1. ThCr4La11N20 (space group P4, No. 75), anion: N: r2SCAN hydrolysis energy (forming NH3) -2.23 eV per H₂O
2. Mg2TaN3 (space group C2/m), anion: N: r2SCAN hydrolysis energy (forming NH3) -1.66 eV per H₂O
3. CaWN2 (space group P63/mmc), anion: N: r2SCAN hydrolysis energy (forming NH3) -1.69 eV per H₂O
4. ZrTi2N3 (space group Fddd), anion: N: r2SCAN hydrolysis energy (forming NH3) -1.50 eV per H₂O
5. TaTi2CN2 (space group P4/nmm, No. 129), anion: N: r2SCAN hydrolysis energy (forming NH3) -1.05 eV per H₂O